First-principles data

formula	system	theory	remark	result
near-interface V_Si in a SiO2/Si0.5Ge0.5(001) stack (Si0.5Ge0.5 strained to Si)	0.9 Å into the Si0.5Ge0.5 from interface 1, at a site bonded to 1 Ge + 2 O + 1 Si	HSE06	one site in one model; the defect moves or rebonds away from this site; this method missed its lab check	Fermi contact coupling of 29Si at the atom carrying the most spin, charge state -1 -408.3 MHz
Si vacancy near the interface of HfO2/SiO2 on Si (001)	4.4 Å into the Si from interface 1, the upper (001) face of Si against SiO2, at a site bonded to 4 Si	HSE06	one site in one model; this method missed its lab check	Fermi contact coupling of 29Si at the atom carrying the most spin, charge state -1 -282.2 MHz
N on Si's site with added H near the interface of HfO2 on Si(001)	1.8 Å into the Si from interface 1, the upper (001) face of Si against HfO2	HSE06	one site in one model; the passivant doesn't stay bonded at the defect; this method missed its lab check	Fermi contact coupling of 29Si at the atom carrying the most spin, charge state +1 -232.7 MHz
N on Si's site with added H near the interface of nitrided SiO2 on Si(001)	2.6 Å into the Si from interface 1	HSE06	one site in one model; this method missed its lab check	Fermi contact coupling of 29Si at the atom carrying the most spin, charge state -1 -440.5 MHz
H interstitial near the Si(001) interface with Al2O3	0.1 Å into the Si from interface 1, the upper (001) face of Si against Al2O3, bonded to 1 O at charge +1, bonded to 1 Si at charge -1	HSE06	one site in one model; this method missed its lab check	Fermi contact coupling of 29Si at the atom carrying the most spin, charge state 0 -170.4 MHz
V_O+F near the SiO2/Si0.75Ge0.25(001) interface, with the Si0.75Ge0.25 strained to Si	0.3 Å into the Si0.75Ge0.25 from interface 1	HSE06	one site in one model; this method missed its lab check	Fermi contact coupling of 29Si at the atom carrying the most spin, charge state 0 -401.2 MHz
V_C near the interface of SiO2 on the 4H polytype of SiC, (1-100) face	2.0 Å into the 4H-SiC from interface 1, at a site bonded to 4 Si	HSE06	one site in one model; the defect moves or rebonds away from this site; this method missed its lab check	Fermi contact coupling of 29Si at the atom carrying the most spin, charge state +1 -275.1 MHz
O-deficient site (V_O) with added H close to the a-SiO2/a-InGaZnO4 interface	5.6 Å into the amorphous SiO2 from interface 2	HSE06	one site in one model; the passivant doesn't stay bonded at the defect; its depth differs with its charge; this method missed its lab check	Fermi contact coupling of 29Si at the atom carrying the most spin, charge state +2 -1283.2 MHz